DFT results

transition-state theory on r2SCAN+rVV10 predicts that the reaction [C2H3O2]* + Mo(C6H6)2 → [C2H3O2]Mo(C6H6)* + C6H6 at a full inhibitor layer of acetic acid (bound by AcOH + OH* → C2H3O2* + H2O; 3.4 per nm²) on amorphous SiO2 with 4.1 OH per nm² (1.45 nm² cell, gas at 10 Pa) (remark: not checked against measurements; from a constrained structure, not a true saddle; one patch of a glass that a learned potential made; the slab has a lower form; with estimated vibrations) has an Arrhenius activation energy E_a with the adsorbed state as initial state, T = 250 °C of 1.99 eV, a log10 A (s⁻¹), reaction from the adsorbed state, 250 °C of 12.0 and a log10 of the first-order rate constant for reaction of the adsorbed species, in s⁻¹, at 250 °C of -7.1. transition-state theory on r2SCAN+rVV10 predicts that the reaction N-H* + HfCp(NMe2)3 → N-Hf(C5H5)(NMe2)2* + HNMe2 (HfCp(NMe2)3 = (cyclopentadienyl)tris(dimethylamido)hafnium) on a-Si3N4 with 4.3 F/nm² and 4.3 NH/nm² (supercell area 1.16 nm², p_gas = 10 Pa) (remark: this method missed its lab check on sticking probabilities; crowded by its periodic images; its edge-sharing tetrahedra may be unusually reactive; one patch of a glass that a learned potential made; other bonds change too; the adsorbed molecule has a nearly broken bond; the slab has a lower form) has an Arrhenius activation energy E_a with the adsorbed state as initial state, T = 250 °C of 0.59 eV, a log10 A (s⁻¹), reaction from the adsorbed state, 250 °C of 12.5 and a log10 of the first-order rate constant for reaction of the adsorbed species, in s⁻¹, at 250 °C of 6.8.